When Ga2AlP2As (No. 119) (-2.25% biaxial strain in the (001) plane) is calculated with GFN1-xTB (tight binding), the volume is 21.9 Å³/atom.